Calculated properties

Calculations on cubic VLiKF₆ (F4̄3m, No. 216) with DFT (PBEsol) yield an energy of formation of -2.93 eV/atom.

With DFT (PBEsol), we obtain for hexagonal AgMg₁₄Sb (P6̄m2, No. 187) (+1% strain applied along the [0001] axis) a density of states within about 0.4 eV of the Fermi level of 0.388 states/eV per atom, an energy relative to the unstrained cell of 0.437 meV/atom and a uniaxial stress, positive in tension of 0.697 GPa.

With DFT (PBEsol), we obtain for orthorhombic TiWO₄ (Cmmm, No. 65) a density of states within about 0.2 eV of the Fermi level of 0.586 states/eV per atom.

Calculations on anatase TiO2 (I41/amd) with DFT (PBEsol) yield a calculated band gap of 2.10 eV. Measurements on TiO2 (I41/amd) find a band gap of 3.2 eV (anatase, bulk).